Simulation summary

Within r²SCAN, a Fe-for-Cu substitution in PdCu4In (F-43m, no. 216) (1 out of 16) is found to have a lattice parameter a of 6.884 Å, an average distance from the impurity site to the 6 nearest atoms of 2.461 Å and a relative change in volume per atom of 0.633 %.